Computed values

amorphous SiO2 with 4.1 OH per nm², reaction O-[C5H13O2Si]* + Hf(MeCp)2Me(OMe) → O-Hf(MeCp)2(OMe)* + [C5H13O2Si]Me (Hf(MeCp)2Me(OMe) = methoxo(methyl)bis(methylcyclopentadienyl)hafnium) at a full inhibitor layer of trimethoxy(propyl)silane (bound by Si(nPr)(OMe)3 + H* → SiC5H13O2* + CH4O; 2.8 per nm²), less one molecule per cell,, 1.45 nm² cell / ωB97M-V//r²SCAN+rVV10 (remark: not checked against measurements; a spectator ligand has slipped on or left its metal; an unconfirmed saddle; one patch of a glass that a learned potential made; the slab has a lower form) / transition-state level, with the zero of energy at the separated reactants 1.43 eV / ETS − EIS, with the adsorbed state as initial state (IS) 2.45 eV
amorphous In-Ga-Zn oxide (In:Ga:Zn = 2:1:2), O atom (bonded to 1 In and 3 Zn; 2.58 Å from the defect) at interstitial H (charge -1; as H on metal; nearest metals Zn at 1.5 Å, Zn at 1.9 Å, Zn at 2.3 Å, In at 2.7 Å and Zn at 3.3 Å) / LAK on r²SCAN geometries (remark: such values missed their lab check; a learned potential made the glass; usually not the lowest form at this charge; includes a lasting rearrangement of the glass) / ¹⁷O NMR quadrupolar coupling parameter C_Q -2.78 MHz
CaPd₅ (space group #191) / RPBE (remark: not checked against measurements) / electron-phonon coupling strength λ 0.385 / λtr (∥ a) 0.393 / transport electron-phonon coupling strength λtr for current along c 0.442 / logarithmic average phonon frequency ω_log 10.0 meV
Ru_W–V_S complex in free-standing monolayer 2H-WS₂ / rev-vdW-DF2 (remark: not checked against measurements) / formation energy when neutral (from hcp Ru, bcc W and α-S) 4.21 eV
amorphous indium gallium zinc oxide with an atomic ratio of In:Ga:Zn = 2:1:1, O atom (of a hydroxyl; neighbours Zn at 2.05 Å (which has 4 O), In at 2.23 Å (6 O), In at 2.25 Å (6 O); H at 0.979 Å; 0.98 Å from the defect) at interstitial H (charge -1; as a hydroxyl; nearest metals In at 2.6 Å, Zn at 2.6 Å, In at 2.6 Å, In at 2.6 Å and Zn at 2.7 Å) / HSE06 on r²SCAN geometries (remark: such values missed their lab check; a learned potential made the glass; it may ionize in a larger cell; metals trap two of the electrons, and in HSE06 such forms are almost never as stable as charge +1) / ¹⁷O NMR quadrupolar coupling parameter C_Q -5.67 MHz / EFG asymmetry parameter η 0.38
clean β2(2×4) reconstruction of GaAs(001), reaction H2O(g) → OH* + H* (dissociative adsorption) at the two atoms of one dimer (bare As and bare As), top-dimer site, 2.55 nm² simulation cell / HSE06-D3(BJ)//r²SCAN+rVV10 (remark: not checked against measurements) / pre-reaction adsorption energy, negative when bound -0.83 eV / reaction energy with the separated reactants as the zero of energy, to the product 1.20 eV
near-interface Ge vacancy in a pseudomorphic Si₀.₇₅Ge₀.₂₅/Si(001) heterostructure, in the Si₀.₇₅Ge₀.₂₅, 3.4 Å away from interface 1, site bonded to 2 germanium and 2 silicon atoms / TASK (remark: one site in one model; shallow levels aren't counted; includes a wider rearrangement of the stack) / energetically favoured charge state with EF at the top of the Si₀.₇₅Ge₀.₂₅ valence band 0.00 e / stable defect charge state at EF = EC of Si₀.₇₅Ge₀.₂₅ -2 e
InGaZnO₄ (space group #10), substitutional S impurity at the O site, ordered cation arrangement, at the O site with 1 Ga and 3 In nearest neighbours, mean distance 2.15 Å, net magnetization 0 μB in charge state +6 and 1 μB in charge state +5, metastable structure in charge state +6 / DD-r²SCAN (remark: it has rearranged away from the named sites; the same atoms are lower as another defect; one charge is never the lowest (negative U); an unsure charge correction; from an extrapolated curve; such values missed their lab check) / reorganization energy in charge state +5, from the optimized geometry of charge state +6 1.88 eV / Huang–Rhys S of the final charge state +5 after a vertical transition at the geometry of charge state +6 66
SiHCl₃ + H₂O₂ → SiCl₃OOH + H₂ (gas-phase protonolysis) / transition-state theory with Eckart tunneling on PW6B95-D3(BJ)//ωB97X-D3(BJ) (remark: the same calculation in ωB97M-V missed its lab check on rates) / log₁₀ of the second-order rate constant (cm³ molecule⁻¹ s⁻¹) in the infinite-pressure limit at 100 °C -32.9 / log₁₀ of the second-order rate constant (cm³ molecule⁻¹ s⁻¹) in the infinite-pressure limit at 200 °C -29.1 / log₁₀ of the second-order rate constant (cm³ molecule⁻¹ s⁻¹) in the infinite-pressure limit at 300 °C -26.5 / log₁₀ of the second-order rate constant (cm³ molecule⁻¹ s⁻¹) in the infinite-pressure limit at 400 °C -24.6
the reaction SiC* → C* + Si* on Al/Co-terminated CoAl(110) / r²SCAN+rVV10//rev-vdW-DF2 (remark: not checked against measurements; the slab's lower magnetic state isn't used) / energy of reaction with all species adsorbed separately -0.71 eV
zinc-blende GaP (space group #216), substitutional C impurity at the Ga site, in the q = +1 charge state / HSE06 / radial distance R of the 4 nearest P atoms from C 1.99 Å / stretching force constant between carbon and each of its 4 nearest phosphorus atoms 4.8 eV/Å²
the reaction SiCl2N(CH3)2* → N(CH3)2* + SiCl2* on Si-terminated tetragonal WSi2(112) / harmonic transition-state theory on r²SCAN+rVV10//rev-vdW-DF2 (remark: the same calculation in rev-vdW-DF2 missed its lab check on barriers) / log10(kf/s⁻¹) at 200 °C 9.0 / log10(kf/s⁻¹) at 300 °C 9.7 / log10(kf/s⁻¹) at 400 °C 10.2 / log₁₀(k_−1/s⁻¹), reverse step, per site with θ = 1 for each reacting adsorbate, T = 300 °C 9.3
rhodium vacancy at the silicon-terminated (011) face of RhSi in the MnP structure, bulk-terminated, minimum-surface-energy termination / r²SCAN + transition-state theory with r²SCAN vibrations (remark: this method missed its lab check on pure metals' adatoms; a lower path may exist) / log10 D_defect (cm²/s) at 300 °C, ∥ [100] -17.6 / log10 of the surface mass-transport diffusivity δD (cm³/s) at 100 °C along [100], stoichiometric crystal -53.5 / log10 of the surface mass-transport diffusivity δD (cm³/s) at 300 °C along [100], stoichiometric crystal -37.4 / log10 of the surface mass-transport diffusivity δD (cm³/s) at 400 °C along [100], stoichiometric crystal -32.9
O vacancy near the interface of nitrided SiO2 on Si(001), 1.2 Å into the amorphous SiO2 from interface 1, total charge 0, reaction: Si-Si + H2 → Si-H + H-Si / RPBE (remark: one path at one site in one model; not checked against measurements) / initial-state energy relative to the isolated neutral site and gas-phase H₂ 0.23 eV / energy of the transition state with respect to the neutral site plus free H₂ 2.74 eV / energy of the reaction-path end point relative to the neutral site and H₂ at infinite separation 0.84 eV
CNH* on the Mo/N-terminated β-Mo₂N(001) surface / rev-vdW-DF2 (remark: the program warned about an electronic state) / q_ads (Bader) -1.17 e / work function shift on adsorption at 1 adsorbate per 1.08 nm² -0.19 eV / highest harmonic vibrational frequency of the adsorbate 3339 cm⁻¹
wz-AlN:Mg,Zr with 16.7% Mg and 16.7% Zr as percentages of all cation sites, (0001) film, +2% biaxial strain, one Al₃₂Mg₈Zr₈N₄₈ SQS / r²SCAN+rVV10 (remark: not checked against measurements) / a-axis length 3.308 Å / c-axis length 4.924 Å